WNI, two-dimensional (2D) nanosheet by GGA-PBE => calculated band gap Eg 0.00 eV
AgSbOSe (P3m1, no. 156) by GGA-PBEsol => cell length a 3.804 angstrom, unit-cell parameter c 18.94 angstrom, crystallographic density Dx 6.813 g cm⁻³, average distance from each atom to its closest neighbor 2.364 angstrom
SiSe₂ (Pa3̄, no. 205) by r2SCAN+D3(BJ) (remark: doubtful: it includes the strain energy of another functional's geometry) => total energy with respect to the Ibam structure 466.7 meV/atom
ZrI₄ (C2/c, no. 15), (001)-plane biaxial strain: -1.5% by PBE+D3(BJ) => maximum first-shell Zr–neighbour separation r_max 3.019 angstrom, out-of-plane strain normal to (001) 0.639 %
ThAu2 (P6/mmm), at 6 GPa by WC => calculated band gap Eg 0.00 eV
HfSiO₄ (F4̄3m, no. 216), (001)-plane biaxial strain: -2.25% by GGA-PBE => calculated minimum direct band gap 4.728 eV
Ga₄PBiSb₂ (I4̄, no. 82) by DFT-LDA => lowest q = 0 optical phonon frequency ν_opt (minus sign if imaginary) 51.86 cm⁻¹
ZnAl (Pm3̄m, no. 221) by DFT-LDA => density of electronic states g(E) within roughly 0.2 eV on either side of the Fermi level 0.348 states/eV per atom, Fermi-surface average of vF 16.69 10⁵ m/s